rev-vdW-DF2 predicts that H–I bond cleavage in adsorbed HI, leaving H* and I*, on CoSi(100) with mixed Co/Si termination (remark: the saddle is mainly another motion than the bond's breaking) has a d_TS(I-H), breaking bond of 1.72 Å, a magnitude of the TS imaginary frequency with the slab atoms held fixed of 17 cm^-1, a q_ads(TS), net Bader charge of 0.02 e and a change in forward activation energy on including zero-point energy of -0.03 eV. rev-vdW-DF2 gives the reaction HI* + O* → OH* + I* on Si-terminated hexagonal MoSi2(10-11) a d_TS(I-H), breaking bond of 1.81 Å, a transition-state H–O distance for the bond being formed of 1.37 Å, a magnitude of the TS imaginary frequency with the slab atoms held fixed of 534 cm^-1, a q_ads(TS), net Bader charge of -1.53 e and a change in forward activation energy on including zero-point energy of -0.02 eV. rev-vdW-DF2 predicts that the surface reaction HI* + O* → OH* + I* on the Al/Sc-terminated Al3Sc(111) surface has a d_TS(I-H), breaking bond of 1.71 Å, a transition-state H–O distance for the bond being formed of 1.75 Å, a magnitude of the TS imaginary frequency with the slab atoms held fixed of 56 cm^-1, a q_ads(TS), net Bader charge of -1.66 e and a change in forward activation energy on including zero-point energy of -0.01 eV. rev-vdW-DF2 gives the reaction Me-amd* + HI* → HMe-amd* + I* on Ir(111) (HMe-amd: N,N'-dimethylacetamidine, Me-amd: N,N'-dimethylacetamidinate) a d_TS(I-H), breaking bond of 1.68 Å, a transition-state N–H distance for the bond being formed of 2.06 Å, a magnitude of the TS imaginary frequency with the slab atoms held fixed of 197 cm^-1, a q_ads(TS), net Bader charge of -0.05 e and a change in forward activation energy on including zero-point energy of -0.01 eV.